{"compound": "Ta2Mn3Si", "space_group": "#194", "method": "r²SCAN", "electrons per atom (filled shells, Ta 5d)": 4.1, "band centre from the Fermi level (filled shells, Ta 5d) [eV]": -2.41, "electrons per atom (filled shells, Mn 3d)": 5.9, "band centre from the Fermi level (filled shells, Mn 3d) [eV]": -2.01, "electrons per atom (filled shells, Si 3p)": 3.1, "band centre from the Fermi level (filled shells, Si 3p) [eV]": -4.14}
{"compound": "Y3Ni8In", "space_group": "#160", "method": "r²SCAN", "electrons per atom (filled shells, Y 4d)": 2.4, "band centre from the Fermi level (filled shells, Y 4d) [eV]": -2.67, "electrons per atom (filled shells, Ni 3d)": 8.9, "band centre from the Fermi level (filled shells, Ni 3d) [eV]": -1.87, "electrons per atom (filled shells, In 5s)": 1.2, "band centre from the Fermi level (filled shells, In 5s) [eV]": -6.48}
{"compound": "Sc2GaP", "space_group": "#63", "method": "r²SCAN", "electrons per atom (filled shells, P 3p)": 4.1, "band centre from the Fermi level (filled shells, P 3p) [eV]": -2.93}
{"compound": "LaPd2Ag3", "space_group": "P6/mmm", "method": "r²SCAN", "electrons per atom (filled shells, La 5d)": 1.9, "band centre from the Fermi level (filled shells, La 5d) [eV]": -2.74, "electrons per atom (filled shells, La 4f)": 0.2, "band centre from the Fermi level (filled shells, La 4f) [eV]": -2.34, "electrons per atom (filled shells, Pd 4d)": 9.4, "band centre from the Fermi level (filled shells, Pd 4d) [eV]": -2.71}
{"compound": "SrAg2GaF8", "space_group": "P2/m", "method": "r²SCAN", "electrons per atom (filled shells, F 2p)": 5.6, "band centre from the valence band top (filled shells, F 2p) [eV]": -3.46}
{"compound": "Mg3Pd12Cu", "space_group": "#123", "method": "r²SCAN", "electrons per atom (filled shells, Pd 4d)": 9.4, "band centre from the Fermi level (filled shells, Pd 4d) [eV]": -2.60, "electrons per atom (filled shells, Cu 3d)": 9.8, "band centre from the Fermi level (filled shells, Cu 3d) [eV]": -2.16}
{"compound": "La6AsO12", "space_group": "#148", "method": "r²SCAN", "electrons per atom (filled shells, As 4p)": 1.2, "band centre from the Fermi level (filled shells, As 4p) [eV]": -4.51, "electrons per atom (filled shells, O 2p)": 4.8, "band centre from the Fermi level (filled shells, O 2p) [eV]": -1.47}
{"compound": "LaZn3Ga", "space_group": "#107", "method": "r²SCAN", "electrons per atom (filled shells, La 5d)": 2.6, "band centre from the Fermi level (filled shells, La 5d) [eV]": -1.97, "electrons per atom (filled shells, La 4f)": 0.2, "band centre from the Fermi level (filled shells, La 4f) [eV]": -1.47, "electrons per atom (filled shells, Zn 3d)": 9.9, "band centre from the Fermi level (filled shells, Zn 3d) [eV]": -7.31}
{"compound": "HfZrTiPd4As4", "space_group": "#6", "method": "r²SCAN", "electrons per atom (filled shells, Pd 4d)": 9.2, "band centre from the Fermi level (filled shells, Pd 4d) [eV]": -3.75, "electrons per atom (filled shells, As 4s)": 1.6, "band centre from the Fermi level (filled shells, As 4s) [eV]": -12.05, "electrons per atom (filled shells, As 4p)": 3.7, "band centre from the Fermi level (filled shells, As 4p) [eV]": -4.14}
{"compound": "C10H14ClN3O2", "space_group": "Cc", "method": "r2SCAN+rVV10", "electrons per atom (filled shells, N 2p)": 3.5, "band centre from the valence band top (filled shells, N 2p) [eV]": -5.48, "electrons per atom (filled shells, Cl 3p)": 5.7, "band centre from the valence band top (filled shells, Cl 3p) [eV]": -1.13}
{"compound": "PtIn6Ge2O9", "space_group": "#225", "method": "r²SCAN", "electrons per atom (filled shells, Pt 5d)": 8.9, "band centre from the valence band top (filled shells, Pt 5d) [eV]": -2.33, "electrons per atom (filled shells, In 5s)": 0.9, "band centre from the valence band top (filled shells, In 5s) [eV]": -3.97, "electrons per atom (filled shells, In 5p)": 1.1, "band centre from the valence band top (filled shells, In 5p) [eV]": -3.14}
{"compound": "potassium vanadium trioxide (KVO3)", "space_group": "#57", "method": "r²SCAN", "electrons per atom (filled shells, K 3p)": 6.0, "band centre from the valence band top (filled shells, K 3p) [eV]": -10.93, "electrons per atom (filled shells, V 3d)": 3.0, "band centre from the valence band top (filled shells, V 3d) [eV]": -2.79, "electrons per atom (filled shells, O 2p)": 4.8, "band centre from the valence band top (filled shells, O 2p) [eV]": -1.79}
{"compound": "VCoNiPt", "space_group": "#47", "method": "r²SCAN", "electrons per atom (filled shells, Pt 5d)": 8.9, "band centre from the Fermi level (filled shells, Pt 5d) [eV]": -4.64}
{"compound": "La(OH)2F", "space_group": "#11", "method": "r²SCAN", "electrons per atom (filled shells, La 5d)": 1.0, "band centre from the valence band top (filled shells, La 5d) [eV]": -2.56, "electrons per atom (filled shells, La 4f)": 0.2, "band centre from the valence band top (filled shells, La 4f) [eV]": -1.71, "electrons per atom (filled shells, O 2p)": 4.9, "band centre from the valence band top (filled shells, O 2p) [eV]": -1.91}
{"compound": "CaLaNi", "space_group": "#63", "method": "r²SCAN", "electrons per atom (filled shells, La 5d)": 2.5, "band centre from the Fermi level (filled shells, La 5d) [eV]": -1.80, "electrons per atom (filled shells, La 4f)": 0.2, "band centre from the Fermi level (filled shells, La 4f) [eV]": -1.53, "electrons per atom (filled shells, Ni 3d)": 8.9, "band centre from the Fermi level (filled shells, Ni 3d) [eV]": -1.82}
{"compound": "Ba2PdAu3In4", "space_group": "#115", "method": "r²SCAN", "electrons per atom (filled shells, Ba 5p)": 6.0, "band centre from the Fermi level (filled shells, Ba 5p) [eV]": -13.79, "electrons per atom (filled shells, Pd 4d)": 9.5, "band centre from the Fermi level (filled shells, Pd 4d) [eV]": -2.79, "electrons per atom (filled shells, Au 5d)": 9.6, "band centre from the Fermi level (filled shells, Au 5d) [eV]": -4.75}